| formula | space group | system | theory | remark | result |
|---|---|---|---|---|---|
| SrSiO3 | P-1 | Se substituting for O (site 7 of 9), 1 in 18 | r2SCAN meta-GGA | - | a 7.304 Å; lattice constant b 7.257 Å; c-axis lattice parameter 10.02 Å; average distance from the dopant atom to the nearest neighboring atom 2.150 Å; relative change in mean atomic volume 8.565 % |
| CdHgZn$_{2}$Te$_{4}$ | Amm2 | Hg-site In (In$_{Hg}$), substituted fraction x = 1/4 | r2SCAN meta-GGA | - | computed largest energy gap near the Fermi level 0.675 eV; computed HOMO-LUMO gap 0.000 eV |
| Mg$_{2}$In$_{5}$Bi | Pbam | neutral In monovacancy (V$_{In}$) (site 1 of 3), 32-atom simulation cell | SG4 | - | density of states within about 0.4 eV of the Fermi energy 0.459 states/eV per atom |
| V7Zn | R-3m | neutral V vacancy (next to 13 V and 1 Zn), 32-atom cell, Zn-rich | r2SCAN+D3(BJ)-ATM | - | E$_{form}$ 3.08 eV |
| Mg$_{2}$TaN$_{3}$ | - | (100) film, film thickness ca. 10 Å, Miller–Bravais indices {11-20} in the hexagonal parent, Cd substitution at the outermost Mg positions | DFT (PBEsol) | - | computed electronic band gap 1.65 eV |
| NbWMo$_{4}$(0 1 0) surface | Cmm2 | film thickness 6.7 Å | DFT (PBEsol) | - | specific surface energy 3.18 J/m2 |
| Sc$_{4}$N$_{2}$Te$_{3}$ | Pnma | Sc-site Ca (Ca$_{Sc}$) (9-fold site), substituted fraction x = 1/16 | PET-OMat-S (machine-learned potential) | - | energy of substitution 0.90 eV |
| PuSbTe | P4/nmm | (100) surface, 4.3 Å film | r2SCAN meta-GGA | doubtful: so small a gap may close between the k-points | computed electronic band gap 0.04 eV |
| FeCo$_{2}$NiB$_{4}$ | Pm | - | BLYP | - | density of states within about 0.4 eV of the Fermi energy 0.391 states/eV per atom |
| Cd7Se3Te4 | R3m | As substituting for Te (site 1 of 4), 1 in 12 | r2SCAN+D4 | doubtful | total spin magnetic moment of the cell 0.303 Bohr magnetons; largest on-site spin moment 0.070 Bohr magnetons |
| W$_{5}$Mo$_{3}$(10$\bar{1}$0) surface | R32 | film thickness 6.1 Å | r2SCAN meta-GGA | - | vacuum work function 4.46 eV |
| Ni$_{6}$AuAg$_{3}$In$_{2}$ | P3m1 | - | PET-OMat-S (machine-learned potential) | - | heat of formation 0.07 eV atom⁻¹ |
| potassium niobium oxide | P4mm | Nb-site Hf (Hf$_{Nb}$), substituted fraction x = 1/6 | DFT (PBEsol) | doubtful | energy of substitution 0.20 eV |
| LaPtSi2 | Cmcm | - | DFT (PBEsol) | - | Debye temperature from elastic constants 340.7 K |
| rock-salt gallium(III) arsenide | Fm$\bar{3}$m | - | HSE06 hybrid DFT | - | density of states within about 0.4 eV of the Fermi energy 0.441 states/eV per atom |
| Li$_{4}$Mg$_{2}$SiGe | Cmm2 | Si-site P (P$_{Si}$), substituted fraction x = 1/4 | PBEsol+D3(BJ) | doubtful: the moment doesn't fit the electron count, so bands are partly filled on this k-mesh | total spin magnetic moment of the cell 0.628 Bohr magnetons; largest on-site spin moment 0.017 Bohr magnetons |